compound	symmetry	case	method	remark	result
Pd5SnTe2	-	neutral Pd-on-Sn antisite in a sheet, 32-atom cell	HSE06	-	density of states within about 0.4 eV of the Fermi energy 0.399 states/eV per atom
In₂Ga₂P₃As	Amm2	-	N12-SX	-	theoretical largest spacing between adjacent energy levels near the Fermi level 1.592 eV; theoretical gap between the highest occupied and lowest unoccupied levels 1.592 eV
Sc₅SiS₄	I4/m	(110) facet, 11.6 Å thick layer	HSE12s	-	theoretical energy band gap 0.0 eV
LaTaO4	Cmc21	(110) surface, 11.4 Å film	N12-SX	-	conduction band minimum below the vacuum level 1.1 eV
Mg₄ZnIn₅	P4/mmm	(101) facet, 6.3 Å thick layer	HSE06	-	theoretical energy band gap 0.0 eV
Mg₃La₄Co₂	P2/m	(110) facet, 6.6 Å thick layer	HSE03	-	density of states within about 0.2 eV of the Fermi energy 0.793 states/eV per atom
Ge9C	Imm2	(100) surface, 3.8 Å film	vdW-DF2	-	ionization energy 5.2 eV
stannite-type CuMn2InSe4	I-42m	Ag substituting for Mn, 1 in 8	r2SCAN+rVV10	-	total spin magnetic moment of the cell 4 μ_B; largest single-site spin moment (m_max) 4.348 μ_B
SrSnS2	P21/m	(010) surface, 4.1 Å film	HSE12s	-	theoretical energy band gap 2.5 eV
Cu3SbTe4	I-42m	Ag substituting for Cu (site 2 of 2), 1 in 12	HSE06	-	density of states within about 0.4 eV of the Fermi energy 0.194 states/eV per atom
Te₂AsPS	C2/m	-	r2SCAN+D3(BJ)	-	V/N 24 Å^3/atom
Ba2Au5As3	C222	Zn substituting for Au (site 4 of 4), 1 in 15	HSE06	doubtful: it includes the strain energy of another functional's geometry	ΔE_sub 0.0 eV
LiIrF₆	R3̄	sodium substitutional on lithium, 1 in every 4 substituted	LDA	-	density of states within about 0.4 eV of the Fermi energy 0.660 states/eV per atom; spin polarization around the Fermi energy -45.34 %; total spin magnetic moment of the cell 5.938 μ_B; largest single-site spin moment (m_max) 1.130 μ_B
HfV2O7	Pa-3	Cd substituting for V, 1 in 8	PBEsol	-	total spin magnetic moment of the cell 3 μ_B; largest single-site spin moment (m_max) 0.597 μ_B
Cd₃ZnSe₂Te₂	R3m	neutral selenium monovacancy (site 1 of 2), relative to the pure elements, supercell of 32 atoms	r2SCAN	-	ΔEf 3.3 eV
stannite Cu2HgSiTe4	I-42m	Mo substituting for Si, 1 in 5	LDA	doubtful: it includes the strain energy of another functional's geometry	ΔE_sub 1.7 eV